Simulation summary

According to a mean-field microkinetic model on rev-vdW-DF2 (worse than guessing on published processes), thermal ALD of Ru on Ru(101̄1) from Ru(N,N'-dimethylacetamidinate)2(CO)₂, followed by O₂ (doses: 10 Pa for 2 s then 100 Pa for 10 s, with 5 s purges, Me-amd: N,N'-dimethylacetamidinate) (remark: this model missed its lab check; the precursor already loosens a ligand as it lands; the model has no sink for the precursor's carbon, so any that stays limits growth; saturation is unsure, as dense layers rebuild the surface; self-limited growth) has a net Ru growth per cycle (300 °C) of 5.2 atoms/nm² and a net Ru growth per cycle (400 °C) of 5.5 atoms/nm².